Computed values

At the r2SCAN meta-GGA level, Na2PbCdCl6 (R3) (remark: without LO-TO splitting) shows a highest zone-center phonon of 247 cm-1. At the DFT (PBEsol) level, La<sub>2</sub>SbAs (P4/mmm, No. 123) shows a transverse speed of sound in a polycrystal of 2.367 km/s and an elastic Debye temperature of 249.1 K.